First-principles data

compound  case  functional  remark  result
gaseous AlHF  name: fluorohydridoaluminium  binary-encounter-Bethe (BEB) theory on Hartree-Fock orbitals with an ωB97M-V threshold  not checked against measurements  electron-impact ionization rate constant (Maxwellian EEDF, Te = 2 eV) 2.8e-16 m³/s; electron-impact ionization rate constant (Maxwellian EEDF, Te = 3 eV) 1.7e-15 m³/s; electron-impact ionization rate constant (Maxwellian EEDF, Te = 5 eV) 8.3e-15 m³/s; electron-impact ionization rate constant (Maxwellian EEDF, Te = 10 eV) 3.6e-14 m³/s
the reaction CH2CH(CH2)O* + O* → CH2CH(CH)O* + OH* on Ir(111)  -  optB88-vdW//rev-vdW-DF2  not checked against measurements  reaction energy relative to isolated adsorbed species, without coadsorbate interactions 0.77 eV